* bare Co(0001), O atom (bonded to C, and to Co of the surface; one of 2 alike) of intact adsorbed CoCp(CO)2, coverage 1.19 per nm²: r2SCAN+rVV10 interatomic distance between bonded O and C atoms 1.23 Å, r(O_ads–Co_surf) 2.14 Å, height above the topmost non-hydrogen atom of the adsorbate-free surface 2.1 Å
* α-cristobalite SiO2(101) with 4.9 Si-H groups per nm², O atom (in C2H5O2; bonded to C, and to Si of the surface) of reacted acetic acid (turned into C2H5O2 (with H from the slab, on Si)), coverage = 0.61/nm2: r2SCAN+rVV10 (remark: other products may be lower) interatomic distance between bonded O and C atoms 1.43 Å, r(O_ads–Si_surf) 1.62 Å, height above the topmost non-hydrogen atom of the adsorbate-free surface 0.9 Å
* hydroxylated anatase TiO2 (001) facet with 4.7 singly coordinated OH groups per nm², O atom (in CHO2; bonded to C, and to Ti of the surface; one of 2 alike) of the adsorbed product of the step OH* + HCOOH → O2CH* + H2O, coverage = 0.78/nm2: r2SCAN+rVV10 (remark: the real surface's full reconstruction is left out; the product may have lower forms) interatomic distance between bonded O and C atoms 1.26 Å, r(O_ads–Ti_surf) 2.05 Å, height above the topmost non-hydrogen atom of the adsorbate-free surface 0.4 Å
* clean 4H-SiC(11-20) surface, O atom (bonded to C, and to Si of the surface) of intact adsorbed acetic acid, coverage = 0.93/nm2: r2SCAN+rVV10 (remark: at best metastable, as a reacted form is lower) interatomic distance between bonded O and C atoms 1.40 Å, r(O_ads–Si_surf) 1.69 Å, height above the topmost non-hydrogen atom of the adsorbate-free surface 1.2 Å
* (2×2)-O_fcc/Ir(111) at θ_O = 0.25, O atom (bonded to C, and to Ir of the surface) of intact adsorbed Co(CO)3(NO), coverage = 0.98/nm2: r2SCAN+rVV10 (remark: partly dissociated, with a bond stretched by over 18%; at best metastable, as a reacted form is lower) interatomic distance between bonded O and C atoms 1.24 Å, r(O_ads–Ir_surf) 2.23 Å, height above the topmost non-hydrogen atom of the adsorbate-free surface 0.9 Å
* amorphous Al2O3 bearing 7.2 OH groups per square nanometer, O atom (bonded to C and Si; one of 2 alike) of intact adsorbed (3-aminopropyl)triethoxysilane, coverage = 0.45/nm2: r2SCAN+rVV10 (remark: one small patch, and a learned potential made the glass; the surface is metastable, as it has a lower form) interatomic distance between bonded O and C atoms 1.43 Å, interatomic distance between bonded O and Si atoms 1.62 Å, height above the topmost non-hydrogen atom of the adsorbate-free surface 2.1 Å
* amorphous Ta2O5 bearing 4.7 OH groups per square nanometer, O atom (in C2H3O2; bonded to C; accepting an H bond from O) of reacted acetic acid (split into C2H3O2 (on Ta) and H (on O)), coverage = 0.79/nm2: r2SCAN+rVV10 (remark: one small patch, and a learned potential made the glass; the surface is metastable, as it has a lower form; other products may be lower) interatomic distance between bonded O and C atoms 1.23 Å, hydrogen-bond distance to the H of the donor O–H group 1.51 Å, height above the topmost non-hydrogen atom of the adsorbate-free surface -0.9 Å